Task: estimate the HSEsol result for CsCuZnTiSe4 (Ama2).
Answer: electronic dielectric constant 4.89, frequency of the softest optical mode at the Brillouin-zone center 37 cm⁻¹ and ω_max(Γ) with LO–TO splitting 399 cm⁻¹

Task: estimate the r2SCAN+U result for TiTaO4 (Pc) (remark: the magnetic order is undecided).
Answer: largest atomic magnetic moment 0.69 μ_B, Js 0.17 T and energetic preference for ferromagnetism over the lowest-lying alternative ordering 0.0 meV per magnetic atom

Q: What does DFT-r2SCAN give for the (114) face of Mg2SnGeSb4 (I-4)?
A: The surface energy σ is 0.57 J/m2.

Task: estimate the r2SCAN+U result for Ag3Cu8AuO6 (C2/m).
Answer: net magnetic moment μ 0.00 μB/atom

Q: What does r2SCAN+U give for Bi3Ni2TaO9 (P21/c)?
A: The enthalpy of formation is -1.76 eV/atom.

Task: estimate the Boltzmann equation in PET-MAD, on a structure that the potential relaxed and DFT didn't result for MgZnS2 (R3m) (temperature: 300).
Answer: average phonon thermal conductivity at room temperature from Boltzmann transport with an ML potential 18.43 W/(m·K), lattice thermal conductivity along the most conductive direction at room temperature from the Boltzmann transport equation with a machine-learned potential 19.80 W/(m·K), smallest principal value of the MLIP-based BTE lattice thermal conductivity tensor at room temperature 15.69 W/(m·K), max/min LTC anisotropy at room temperature (MLIP-BTE) 1.26, average isotopically pure lattice thermal conductivity at room temperature (BTE, machine-learning potential) 19.37 W/(m·K) and mode-averaged relative phonon linewidth ⟨Γ/ω⟩ (MLFF + BTE, 300 K) 0.99 %

Task: estimate the r2SCAN+rVV10 result for Y3Pd7Au2 (P2/m).
Answer: density 11.26 g/cc, decomposition energy (negative if stable) -7 meV/atom, cohesive energy per atom 5.22 eV/atom and D(EF) 0.13 per eV per atom

Task: estimate the DFT-r2SCAN result for CuGa3P2S2 (Pm) (temperature: 300, grain: 20).
Answer: lattice thermal conductivity along the c axis at room temperature (BTE, r2SCAN) 12.08 W/(m·K)

Q: What does DD-RSH-CAM with spin-orbit coupling give for LiSrP (P63/mmc)?
A: The offset of the lowest direct gap above the band gap calculated with DD-RSH-CAM is 0.11 eV.

Task: estimate the r2SCAN+rVV10 result for ScHO (P63mc).
Answer: G-modulus 80 GPa and modulus of elasticity in tension 205 GPa

Task: estimate the Eliashberg theory (on r2SCAN's linear response, with PBEsol's spin-orbit correction) result for ThSi2 (I41/amd) (spin-orbit: if heavy).
Answer: isotropic Migdal–Eliashberg critical temperature 4.4 K, superconducting transition temperature from anisotropic Eliashberg theory in r2SCAN, including any correction for spin-orbit coupling 4.5 K, electron-phonon coupling strength 0.68, logarithmic moment ω_log of the Eliashberg spectral function at the r2SCAN level, after any spin-orbit correction 17.6 meV, γ (r2SCAN, with SOC correction if any) 7.44 mJ/(mol K²) and clean-limit London penetration depth (r2SCAN, with any spin-orbit correction) 44 nm
Experiment gives it a superconducting temperature of 3.16 K (α).

Task: estimate the r2SCAN+D4 result for Pt2ThSe4 (I41/a).
Answer: mean atomic volume 22.9 Å3/atom

Task: estimate the DFT-HSE06 result for rock-salt AgF (Fm-3m).
Answer: hole Fermi surface complexity factor (HSE06) 34.2, mh* in the lightest direction (HSE06) 1.55 m₀, maximum effective mass of holes over all directions with the HSE06 hybrid functional 1.55 m₀, minimum vertical separation between the two highest valence bands near the VBM (HSE06) 0.01 eV, assured hole complexity factor calculated with the HSE06 hybrid functional 17.1 and assured hole density-of-states effective mass (HSE06) 10.15 m₀

Task: estimate the DFT-r2SCAN result for calcite-type GaBO3 (temperature: 300).
Answer: r2SCAN-BTE phonon thermal conductivity at room temperature, maximised over all directions 17.50 W/(m·K), directionally averaged lattice thermal conductivity κl at room temperature for a monoisotopic composition (Peierls–Boltzmann equation, r2SCAN) 17.45 W/(m·K), proportion of heat-carrying phonon scattering due to four-phonon interactions in an r2SCAN BTE calculation at room temperature 2.9 %, Λ50 at room temperature (phonon BTE, r2SCAN) 38.9 nm, lattice contribution to the thermal conductivity along a at room temperature (Boltzmann transport, r2SCAN functional) 16.93 W/(m·K) and b-axis lattice thermal conductivity at room temperature from the Boltzmann transport equation with r2SCAN 16.93 W/(m·K)

Q: What does HSE06+D3 give for Zn2TeSe (I-42d)?
A: The enthalpy of formation is -0.67 eV/atom.

Task: estimate the DFT-r2SCAN result for MgCN2 (R-3m).
Answer: high-frequency dielectric constant ε∞ (r2SCAN) 3.21